Calculated properties

When gaseous PdCp(OH) (name: (cyclopentadienyl)(hydroxo)palladium) is calculated with CCSD(T)//ωB97X-D3(BJ) (remark: not checked against measurements), the vertical detachment energy (VDE) of the anion is 2.51 eV.
We ran ωB97M-V//ωB97X-D3(BJ) on gaseous GaMe2(iPr-amd) (name: (N,N'-diisopropylacetamidinato)dimethylgallium) (remark: not checked against measurements; the ion is at best metastable) and found that its vertical detachment energy (VDE) of the anion is 0.32 eV.
We ran ωB97M-V//ωB97X-D3(BJ) on gaseous P(NH2)(OtBu)2 (name: aminobis(tert-butoxy)phosphine) (remark: not checked against measurements; spin-contaminated; the ion is at best metastable) and found that its vertical detachment energy of the anion (weakly bound fragments) is 2.90 eV.
We ran PBE0-D3(BJ)//ωB97X-D3(BJ) on gaseous AlMe2(iPr-amd) (name: (N,N'-diisopropylacetamidinato)dimethylaluminium) (remark: not checked against measurements; the ion is at best metastable) and found that its vertical detachment energy (VDE) of the anion is 0.54 eV.
When gaseous Si(OMe)3(Me-amd) (name: (N,N'-dimethylacetamidinato)trimethoxysilane) is calculated with ωB97M-V//ωB97X-D3(BJ) (remark: not checked against measurements; the ion is at best metastable), the vertical detachment energy (VDE) of the anion is 0.98 eV.